Computed values

With DFT (PBEsol), we obtain for the (110) surface of zinc-blende GaP (F-43m) (7.7 Å film) a mean nearest-neighbour (NN) spacing of 2.330 Å, a slab thickness d between the centres of the outermost atoms of 6.212 Å and a shortest interatomic distance d_min of 2.317 Å.
With PET-MAD-S 1.6 (machine-learned potential), we obtain for an ultrathin sheet of HfTiSe2Te2 (Pm, No. 6) (1 ML) (remark: doubtful: it includes the strain energy of another functional's geometry) an E_f of -1.13 eV atom⁻¹.
With PBE+D3(BJ), we obtain for an ultrathin sheet of NbS2 (R-3m, No. 166) (3 ML) a DOS near E_F (about ±0.2 eV) of 0.576 states/eV per atom.
With DFT (r2SCAN), we obtain for SnSi4Ge11 (Pm) a ΔH_mix relative to Sn5Ge11 (Pm) and Si5Ge11 (Pm) of 11.77 meV/atom.
In the lab, V (bcc, Im-3m) shows a mean surface energy of 2.5 J/m². With DFT (r2SCAN), we obtain for the bcc V(110) surface (16.7-Å-thick slab) (remark: doubtful: it includes the strain energy of another functional's geometry) a surface energy per unit area of 2.64 J/m².
With DFT (PBEsol), we obtain for Fe2Co3 (I4/mmm) a DOS near E_F (about ±0.2 eV) of 0.737 states/eV per atom, an electron spin polarization in an energy window around E_F of -59.51 % and a maximum local spin moment of 2.735 μB.
With DFT (LDA), we obtain for Cd2As3P (C2, No. 5) an electron effective mass of 0.22 m₀.
Experiment gives SnO2 (P42/mnm) an ionisation energy of 8.6 eV. With revPBE, we obtain for the rutile SnO2(100) surface (7.2-Å-thick slab) an IP of 7.66 eV.